Relaxed structures from a DFT study of Cu on Si's site at the C core of the 90° Shockley partial in SiC (F-43m)

They can include metastable forms and reference structures, such as a clean host or a free molecule. Learned potentials proposed many of the starting structures, and made any amorphous part.

The defect in the perfect supercell (C288CuSi287, charge +2, net moment 1 μB), relaxed in r2SCAN:
576
Lattice="16.0065 -15.0911 0 16.0065 15.0911 0 0 0 12.3218" pbc="T T T"
C 16.008 -13.204 0
Si 17.788 -12.576 0.001
C 12.45 -10.69 0
C 17.786 -10.69 0
Si 14.23 -10.06 0
Si 19.564 -10.063 0.002
C 8.893 -8.175 -0.001
C 14.229 -8.175 0
C 19.563 -8.175 0.001
Si 10.672 -7.546 0
Si 16.007 -7.545 0.001
Si 21.34 -7.548 0.005
C 10.672 -5.66 0
C 16.006 -5.659 0
C 21.331 -5.661 0.004
Si 7.115 -5.032 0
Si 12.45 -5.031 0
Si 17.782 -5.028 0.001
Si 23.114 -5.019 0.027
C 7.114 -3.145 0
C 12.45 -3.145 0
C 17.784 -3.143 0
C 23.113 -3.14 0.005
C 28.461 -3.139 0.003
Si 3.56 -2.515 -0.001
Si 8.893 -2.518 0
Si 14.227 -2.516 0
Si 19.559 -2.512 0.001
Si 24.885 -2.517 0.025
C 3.558 -0.629 0
C 8.893 -0.63 0
C 14.228 -0.629 0
C 19.562 -0.628 0
C 24.897 -0.619 0.003
C 30.237 -0.627 0
Si 0.006 0.003 0
Si 5.337 -0.003 0
Si 10.671 -0.004 0
Si 16.005 0 0
Si 21.337 0.003 0.001
Si 26.679 0.002 0.004
C 5.336 1.885 0
C 10.671 1.885 0
C 16.006 1.887 0
C 21.341 1.887 0
C 26.678 1.887 0
Si 7.114 2.508 0.001
Si 12.45 2.51 -0.001
Si 17.784 2.516 -0.001
Si 23.118 2.517 0.001
Si 28.459 2.516 0.001
C 7.113 4.398 0.001
C 12.45 4.4 -0.001
C 17.785 4.402 -0.001
C 23.121 4.402 -0.001
Si 8.891 5.016 0.002
Si 14.23 5.028 -0.001
Si 19.563 5.031 -0.001
Si 24.899 5.03 0
C 8.89 6.91 0.005
C 19.564 6.917 -0.001
Si 21.343 7.545 -0.001
C 16.008 9.432 -0.001
C 21.343 9.431 -0.001
C 17.786 11.947 -0.001
Si 14.241 12.582 0.001
C 10.707 9.404 0.096
Si 15.12 -12.575 1.541
C 15.118 -10.69 1.54
C 20.453 -10.69 1.541
Si 11.562 -10.06 1.541
Si 16.896 -10.061 1.541
C 11.561 -8.175 1.54
C 16.896 -8.175 1.54
C 22.231 -8.175 1.542
Si 8.004 -7.546 1.54
Si 13.339 -7.545 1.54
Si 18.672 -7.546 1.543
C 8.004 -5.66 1.54
C 13.339 -5.66 1.54
C 18.672 -5.66 1.541
Si 9.782 -5.032 1.54
Si 15.116 -5.03 1.54
C 4.447 -3.145 1.54
C 9.782 -3.145 1.54
C 15.117 -3.144 1.54
C 20.449 -3.142 1.543
C 25.787 -3.14 1.549
Si 6.226 -2.517 1.54
Si 11.56 -2.517 1.54
Si 16.893 -2.514 1.54
Si 22.221 -2.509 1.549
Si 27.569 -2.51 1.545
C 0.89 -0.628 1.54
C 6.225 -0.63 1.54
C 11.56 -0.63 1.54
C 16.895 -0.629 1.54
C 22.228 -0.626 1.542
C 27.567 -0.628 1.541
Si 2.67 0 1.54
Si 8.004 -0.004 1.54
Si 13.338 -0.002 1.54
Si 18.671 0.002 1.54
Si 24.002 0.005 1.55
Si 29.349 0.003 1.542
C 2.668 1.886 1.54
C 8.003 1.884 1.541
C 13.339 1.886 1.54
C 18.673 1.887 1.54
C 24.01 1.888 1.54
C 29.346 1.887 1.54
Si 4.447 2.513 1.541
Si 9.781 2.508 1.541
Si 15.117 2.514 1.54
Si 20.45 2.517 1.54
Si 25.788 2.517 1.542
C 9.781 4.398 1.542
C 15.117 4.402 1.539
C 20.453 4.402 1.54
C 25.789 4.402 1.54
Si 6.223 5.026 1.542
Si 11.559 5.018 1.538
Si 16.897 5.03 1.539
Si 22.23 5.031 1.54
C 11.562 6.915 1.545
C 16.895 6.917 1.539
C 22.232 6.916 1.54
Si 7.998 7.542 1.546
Si 13.342 7.543 1.537
Si 18.676 7.545 1.539
C 13.34 9.43 1.544
C 18.675 9.432 1.539
Si 15.127 10.066 1.537
Si 20.455 10.06 1.54
C 15.119 11.948 1.54
Si 16.902 12.578 1.54
C 24.004 -5.66 1.55
Si 20.445 -5.025 1.551
Si 25.77 -5.019 1.561
C 16.007 -13.205 3.08
Si 17.786 -12.576 3.081
C 12.45 -10.69 3.08
C 17.785 -10.69 3.08
Si 14.229 -10.06 3.081
Si 19.562 -10.062 3.081
C 8.893 -8.175 3.08
C 14.229 -8.175 3.08
C 19.563 -8.175 3.081
Si 10.672 -7.546 3.08
Si 16.006 -7.546 3.081
Si 21.338 -7.547 3.083
C 10.672 -5.66 3.08
C 16.006 -5.659 3.081
C 21.338 -5.659 3.084
Si 7.115 -5.031 3.08
Si 12.45 -5.031 3.08
Si 17.781 -5.028 3.083
Si 23.111 -5.027 3.09
C 7.114 -3.145 3.08
C 12.45 -3.144 3.08
C 17.783 -3.143 3.081
C 23.118 -3.142 3.083
C 28.456 -3.143 3.08
Si 3.56 -2.515 3.08
Si 8.893 -2.517 3.08
Si 14.227 -2.516 3.08
Si 19.557 -2.511 3.083
Si 24.893 -2.508 3.088
C 3.558 -0.629 3.08
C 8.893 -0.63 3.08
C 14.228 -0.629 3.08
C 19.561 -0.627 3.081
C 24.898 -0.626 3.083
C 30.235 -0.628 3.08
Si 0.003 0.002 3.081
Si 5.337 -0.002 3.08
Si 10.671 -0.004 3.08
Si 16.005 0 3.08
Si 21.336 0.004 3.082
Si 26.678 0.004 3.082
C 5.336 1.885 3.081
C 10.671 1.885 3.081
C 16.006 1.887 3.08
C 21.341 1.888 3.081
C 26.678 1.887 3.08
Si 7.114 2.512 3.081
Si 12.449 2.51 3.079
Si 17.784 2.516 3.08
Si 23.117 2.518 3.082
Si 28.457 2.517 3.081
C 7.114 4.401 3.081
C 12.45 4.402 3.08
C 17.785 4.402 3.08
C 23.121 4.402 3.08
Si 8.891 5.026 3.082
Si 14.229 5.028 3.079
Si 19.563 5.031 3.079
Si 24.899 5.031 3.08
C 8.892 6.916 3.081
C 14.228 6.917 3.08
C 19.564 6.917 3.079
Si 10.667 7.544 3.082
Si 16.009 7.545 3.079
Si 21.343 7.545 3.08
C 10.672 9.431 3.092
C 16.006 9.432 3.079
C 21.343 9.431 3.08
Si 12.45 10.065 3.081
Si 17.789 10.062 3.078
C 17.786 11.947 3.08
Si 14.232 12.579 3.081
Si 15.119 -12.575 4.62
C 15.118 -10.69 4.62
C 20.453 -10.69 4.621
Si 11.561 -10.059 4.62
Si 16.896 -10.061 4.621
C 11.561 -8.175 4.621
C 16.896 -8.175 4.621
C 22.231 -8.175 4.621
Si 8.004 -7.546 4.62
Si 13.339 -7.545 4.62
Si 18.672 -7.546 4.621
C 8.004 -5.66 4.62
C 13.339 -5.66 4.621
C 18.673 -5.659 4.622
C 24.007 -5.659 4.622
Si 9.782 -5.031 4.62
Si 15.116 -5.029 4.621
Si 20.446 -5.028 4.622
Si 25.779 -5.024 4.621
C 4.447 -3.145 4.62
C 9.782 -3.145 4.621
C 15.117 -3.144 4.621
C 20.45 -3.143 4.622
C 25.787 -3.141 4.621
Si 6.226 -2.517 4.62
Si 11.56 -2.517 4.62
Si 16.892 -2.514 4.621
Si 22.224 -2.51 4.621
Si 27.567 -2.511 4.62
C 0.89 -0.629 4.62
C 6.225 -0.63 4.62
C 11.56 -0.63 4.621
C 16.894 -0.628 4.621
C 22.229 -0.627 4.621
C 27.567 -0.628 4.62
Si 2.67 0 4.62
Si 8.003 -0.003 4.62
Si 13.338 -0.002 4.62
Si 18.671 0.003 4.621
Si 24.005 0.005 4.621
Si 29.347 0.003 4.62
C 2.668 1.886 4.62
C 8.003 1.885 4.621
C 13.339 1.887 4.62
C 18.673 1.888 4.62
C 24.009 1.888 4.621
C 29.346 1.887 4.62
Si 4.446 2.513 4.62
Si 9.781 2.511 4.62
Si 15.117 2.514 4.62
Si 20.45 2.518 4.62
Si 25.788 2.518 4.62
C 9.782 4.401 4.621
C 15.117 4.402 4.62
C 20.452 4.402 4.62
C 25.789 4.402 4.62
Si 6.223 5.028 4.621
Si 11.559 5.026 4.62
Si 16.897 5.03 4.619
Si 22.23 5.031 4.62
C 11.561 6.916 4.62
C 16.896 6.917 4.619
C 22.232 6.916 4.62
Si 8 7.544 4.621
Si 13.339 7.545 4.619
Si 18.676 7.546 4.619
C 13.34 9.432 4.619
C 18.674 9.431 4.619
Si 15.121 10.063 4.619
Si 20.455 10.061 4.619
C 15.118 11.948 4.62
Si 16.899 12.578 4.62
C 10.673 9.431 6.149
C 16.007 -13.204 6.16
Si 17.786 -12.576 6.16
C 12.45 -10.689 6.161
C 17.786 -10.69 6.161
Si 14.229 -10.06 6.16
Si 19.563 -10.062 6.16
C 8.893 -8.175 6.161
C 14.229 -8.175 6.161
C 19.564 -8.175 6.161
Si 10.672 -7.545 6.16
Si 16.006 -7.545 6.16
Si 21.339 -7.547 6.159
C 10.672 -5.66 6.161
C 16.007 -5.659 6.162
C 21.34 -5.659 6.161
Si 7.115 -5.031 6.16
Si 12.45 -5.031 6.161
Si 17.782 -5.028 6.16
Si 23.113 -5.028 6.154
C 7.114 -3.145 6.161
C 12.45 -3.145 6.161
C 17.783 -3.143 6.161
C 23.119 -3.142 6.161
C 28.457 -3.143 6.16
Si 3.56 -2.515 6.16
Si 8.893 -2.517 6.16
Si 14.227 -2.515 6.161
Si 19.558 -2.511 6.159
Si 24.894 -2.508 6.153
C 3.558 -0.629 6.16
C 8.893 -0.63 6.161
C 14.227 -0.629 6.161
C 19.561 -0.627 6.161
C 24.898 -0.626 6.16
C 30.236 -0.628 6.16
Si 0.003 0.002 6.16
Si 5.337 -0.002 6.16
Si 10.671 -0.003 6.16
Si 16.005 0 6.161
Si 21.336 0.004 6.159
Si 26.678 0.004 6.159
C 5.336 1.886 6.161
C 10.671 1.885 6.16
C 16.006 1.887 6.161
C 21.341 1.888 6.161
C 26.678 1.887 6.16
Si 7.114 2.512 6.16
Si 12.449 2.511 6.16
Si 17.784 2.516 6.16
Si 23.117 2.517 6.159
Si 28.458 2.517 6.16
C 7.114 4.401 6.161
C 12.45 4.401 6.159
C 17.784 4.402 6.16
C 23.121 4.402 6.161
Si 8.891 5.026 6.16
Si 14.229 5.028 6.159
Si 19.563 5.031 6.16
Si 24.9 5.031 6.16
C 8.892 6.916 6.161
C 14.228 6.917 6.159
C 19.563 6.917 6.16
Si 10.668 7.543 6.157
Si 16.009 7.545 6.159
Si 21.343 7.546 6.16
C 16.008 9.432 6.158
C 21.342 9.431 6.16
Si 12.451 10.064 6.157
Si 17.79 10.062 6.159
C 17.786 11.947 6.16
Si 14.232 12.579 6.159
Si 15.12 -12.575 7.7
C 15.118 -10.689 7.701
C 20.453 -10.69 7.701
Si 11.562 -10.06 7.7
Si 16.897 -10.061 7.7
C 11.561 -8.175 7.701
C 16.897 -8.174 7.701
C 22.232 -8.175 7.701
Si 8.004 -7.546 7.7
Si 13.34 -7.545 7.701
Si 18.674 -7.546 7.699
C 8.004 -5.66 7.701
C 13.339 -5.66 7.701
C 18.674 -5.659 7.703
C 24.008 -5.66 7.695
Si 9.782 -5.032 7.701
Si 15.116 -5.029 7.701
Si 20.448 -5.024 7.693
Si 25.777 -5.021 7.679
C 4.447 -3.144 7.7
C 9.782 -3.145 7.701
C 15.117 -3.144 7.701
C 20.45 -3.142 7.7
C 25.789 -3.14 7.693
Si 6.226 -2.517 7.7
Si 11.56 -2.517 7.701
Si 16.893 -2.514 7.701
Si 22.222 -2.508 7.694
Si 27.57 -2.51 7.695
C 0.891 -0.628 7.7
C 6.225 -0.63 7.701
C 11.56 -0.63 7.701
C 16.895 -0.628 7.701
C 22.229 -0.626 7.7
C 27.568 -0.628 7.7
Si 2.671 0 7.7
Si 8.004 -0.004 7.7
Si 13.338 -0.002 7.701
Si 18.671 0.002 7.701
Si 24.003 0.003 7.692
Si 29.349 0.003 7.699
C 2.669 1.887 7.701
C 8.003 1.885 7.701
C 13.339 1.886 7.701
C 18.673 1.887 7.701
C 24.01 1.888 7.702
C 29.347 1.887 7.7
Si 4.447 2.513 7.7
Si 9.782 2.509 7.7
Si 15.117 2.514 7.7
Si 20.45 2.517 7.701
Si 25.789 2.517 7.699
C 9.782 4.399 7.7
C 15.117 4.402 7.7
C 20.452 4.402 7.701
C 25.789 4.402 7.701
Si 6.223 5.026 7.699
Si 11.56 5.019 7.7
Si 16.896 5.03 7.7
Si 22.23 5.031 7.7
C 11.564 6.912 7.694
C 16.895 6.917 7.7
C 22.231 6.916 7.701
Si 8 7.542 7.696
Si 13.343 7.543 7.699
Si 18.676 7.546 7.7
C 13.346 9.431 7.692
C 18.675 9.432 7.7
Si 15.129 10.064 7.699
Si 20.455 10.061 7.7
C 15.12 11.948 7.699
Si 16.902 12.578 7.699
C 10.717 9.403 9.145
C 16.008 -13.204 9.241
Si 17.788 -12.576 9.24
C 12.451 -10.69 9.241
C 17.786 -10.689 9.241
Si 14.23 -10.06 9.24
Si 19.564 -10.063 9.24
C 8.893 -8.175 9.241
C 14.229 -8.175 9.241
C 19.564 -8.174 9.242
Si 10.672 -7.546 9.241
Si 16.007 -7.545 9.241
Si 21.342 -7.548 9.237
C 10.671 -5.66 9.241
C 16.007 -5.659 9.242
C 21.336 -5.661 9.243
Si 7.115 -5.032 9.241
Si 12.45 -5.031 9.241
Si 17.783 -5.028 9.241
Si 23.121 -5.017 9.218
C 7.114 -3.145 9.241
C 12.45 -3.145 9.241
C 17.785 -3.143 9.242
C 23.115 -3.139 9.239
C 28.462 -3.14 9.236
Si 3.56 -2.515 9.241
Si 8.893 -2.518 9.241
Si 14.227 -2.516 9.241
Si 19.559 -2.512 9.241
Si 24.887 -2.518 9.216
C 3.558 -0.629 9.241
C 8.893 -0.63 9.241
C 14.228 -0.629 9.241
C 19.563 -0.628 9.242
C 24.899 -0.62 9.241
C 30.238 -0.627 9.24
Si 0.007 0.003 9.24
Si 5.337 -0.003 9.241
Si 10.671 -0.004 9.241
Si 16.005 0 9.241
Si 21.338 0.003 9.241
Si 26.681 0.002 9.236
C 5.336 1.885 9.241
C 10.671 1.885 9.241
C 16.006 1.887 9.241
C 21.341 1.887 9.241
C 26.678 1.888 9.241
Si 7.114 2.509 9.24
Si 12.45 2.51 9.241
Si 17.784 2.516 9.241
Si 23.118 2.517 9.241
Si 28.459 2.517 9.239
C 7.114 4.399 9.241
C 12.45 4.4 9.24
C 17.784 4.402 9.241
C 23.121 4.401 9.241
Si 8.892 5.018 9.238
Si 14.23 5.028 9.24
Si 19.563 5.031 9.241
Si 24.899 5.03 9.24
C 8.891 6.912 9.238
C 14.227 6.917 9.241
C 19.563 6.917 9.241
Si 10.669 7.524 9.242
Si 16.01 7.545 9.24
Si 21.343 7.546 9.241
C 16.008 9.432 9.24
C 21.343 9.431 9.241
Si 12.471 10.071 9.24
Si 17.79 10.062 9.24
C 17.786 11.947 9.241
Si 14.241 12.581 9.237
Si 15.123 -12.575 10.781
C 15.118 -10.69 10.781
C 20.453 -10.689 10.782
Si 11.562 -10.061 10.781
Si 16.898 -10.061 10.781
C 11.561 -8.175 10.781
C 16.897 -8.174 10.782
C 22.224 -8.176 10.782
Si 8.004 -7.546 10.781
Si 13.34 -7.546 10.781
Si 18.675 -7.545 10.782
C 8.004 -5.66 10.781
C 13.339 -5.66 10.782
C 18.674 -5.659 10.782
C 23.908 -5.691 10.791
Si 9.782 -5.032 10.781
Si 15.116 -5.03 10.782
Si 20.45 -5.026 10.783
Cu 25.797 -5.036 10.774
C 4.447 -3.144 10.781
C 9.782 -3.145 10.781
C 15.117 -3.144 10.782
C 20.452 -3.143 10.782
C 25.785 -3.036 10.785
Si 6.226 -2.517 10.781
Si 11.56 -2.517 10.781
Si 16.893 -2.514 10.782
Si 22.225 -2.511 10.783
Si 27.596 -2.518 10.779
C 0.891 -0.628 10.781
C 6.225 -0.63 10.781
C 11.56 -0.63 10.781
C 16.895 -0.628 10.782
C 22.23 -0.629 10.782
C 27.567 -0.621 10.781
Si 2.672 0 10.781
Si 8.004 -0.004 10.781
Si 13.339 -0.002 10.781
Si 18.672 0.002 10.781
Si 24.004 0.001 10.782
Si 29.359 0.002 10.781
C 2.669 1.887 10.781
C 8.003 1.885 10.782
C 13.339 1.886 10.781
C 18.674 1.887 10.781
C 24.01 1.887 10.781
C 29.345 1.887 10.781
Si 4.448 2.511 10.781
Si 9.782 2.508 10.781
Si 15.117 2.514 10.781
Si 20.451 2.517 10.781
Si 25.788 2.515 10.781
C 9.782 4.401 10.781
C 15.117 4.402 10.781
C 20.452 4.402 10.781
C 25.789 4.401 10.781
Si 6.227 5.017 10.782
Si 11.562 5.02 10.78
Si 16.896 5.03 10.781
Si 22.23 5.031 10.781
C 11.561 6.915 10.78
C 16.896 6.917 10.781
C 22.231 6.916 10.781
Si 8.015 7.519 10.782
Si 13.343 7.543 10.78
Si 18.676 7.546 10.78
C 13.341 9.432 10.779
C 18.675 9.432 10.781
Si 15.128 10.063 10.779
Si 20.455 10.06 10.781
C 15.118 11.948 10.781
Si 16.902 12.578 10.781
C 14.227 6.917 12.32
Si 10.665 7.522 12.313
Si 16.01 7.545 12.321
Si 12.467 10.073 12.311
Si 17.79 10.062 12.321
